Computed values

m-ZrO2, substitutional chlorine on the oxygen site next to substitutional silicon on the zirconium site, charge 0, spin 1/2, on the O site with 3 Zr at a mean 2.09 Å, about C1 symmetry, nucleus: Zr with 6 O at 2.11 to 2.30 Å and 1 Cl at 2.54 Å, with the most spin by HSE06 (remark: hardly checked against measurements for such a metal; this charge is never the stable one; much of the isotropic part may be the PAW potential's error; the isotropic part is numerically unsure by about 3 MHz; the orbital term is left out, and may be large; the isotropic part lacks core polarization) → smallest-magnitude principal value of the ⁹¹Zr hyperfine tensor 29.8 MHz, ⁹¹Zr principal hyperfine coupling constant of intermediate magnitude 55.7 MHz, zirconium-91 principal hyperfine coupling (largest in magnitude) 69.8 MHz